Computed values

Within mBEEF, Pd2PtV3 in P4/mmm, tetragonal (+2.4% strain applied along the [110] axis) (remark: doubtful: the reference from which the result counts may be unsound) is found to have an elastic strain energy of 0.647 meV/atom and a tension-positive uniaxial stress of 3.525 GPa.
Within rev-vdW-DF2, Bi4SSe7 in Cm, monoclinic (-0.8% strain applied along the [010] axis) is found to have an average volume per atom of 27 Å^3/atom.
Cd2Zn3Se5 in I-4m2 (+2.4% biaxial strain in the (001) plane) was studied in HSE06, where its calculated E_g^dir equals 1.787 eV, its hole effective mass (harmonic mean over directions) equals 0.345 m0, its elastic strain energy equals 5.507 meV/atom and its mean biaxial stress (tension positive) equals 1.422 GPa.
Experimentally, Bi2Se2Te (R-3m) has a formation enthalpy of -128 kJ/mol, or -0.265 eV/atom. Within rev-vdW-DF2, Bi2Se2Te in C2/m, monoclinic is found to have an enthalpy of formation of -0.3 eV/atom.
Within LDA, AlCa2O4 in I4/mmm, tetragonal is found to have an average DOS within approximately ±0.2 eV of the Fermi level of 0.920 states/eV per atom.
Within r2SCAN+D4, C12H10CuN12 in P-1, triclinic ((001) biaxial strain, ε = +1.5%) (remark: doubtful) is found to have a hole effective mass (harmonic mean over directions) of 2.813 m0.
AlMg2Pt in P6_3/mmc, hexagonal was studied in HSE06, where its average DOS within approximately ±0.2 eV of the Fermi level equals 0.208 states/eV per atom, its shear modulus (VRH average) equals 52.20 GPa, its Young's modulus (Voigt–Reuss–Hill average) equals 132.6 GPa, its single-crystal elastic constant C11 equals 184.4 GPa, its single-crystal elastic constant C12 equals 93.86 GPa and its single-crystal elastic constant C13 equals 50.26 GPa.
Within HSE06+D3(BJ), C31H27NO in P1, triclinic ((100) biaxial strain, ε = +1.2%) is found to have a calculated E_g^dir of 2.738 eV.
Within PBEsol, SnSiN2 in Ima2 (at 5 GPa) is found to have an average volume per atom of 12 Å^3/atom.
Within PET-OMat-S (machine-learned potential), Cu2Ga4Sc in I4/mmm, tetragonal (at 8 GPa) is found to have an average volume per atom of 15 Å^3/atom.
CuMn7O8 in P4/mmm, tetragonal (in the Mg7CuO8 lattice) was studied in PBEsol, where its single-crystal elastic constant C13 equals 127.4 GPa, its single-crystal elastic constant C33 equals 219.3 GPa, its single-crystal elastic constant C44 equals 45.02 GPa, its largest single-site spin moment (m_max) equals 3.737 Bohr magnetons, its Poisson's ratio (Hill) equals 0.369 and its v_L (polycrystal) equals 5.840 km s⁻¹.
CoNi in C2/m, monoclinic was studied in PET-OMat-S (machine-learned potential), where its average volume per atom equals 11 Å^3/atom.
Al2Ga3P4Sb in R3m, rhombohedral was studied in PBEsol, where its enthalpy of formation equals -0.4 eV/atom.
Within HSE12s, Cd3Hg5O8 in P1, triclinic (at 8 GPa) is found to have a calculated E_gap of 1.6 eV.
C4O2Te4 in P2_1/c, monoclinic was studied in rVV10, where its calculated E_gap equals 1.4 eV.
Within HSE06+BSE, CuLaO4Ti in P4/nmm, tetragonal (at 9 GPa) (remark: doubtful) is found to have a lowest direct exciton binding energy of 0.608 eV, an energy of the first bright exciton of 2.795 eV and a n(589 nm) with excitonic effects of 2.358.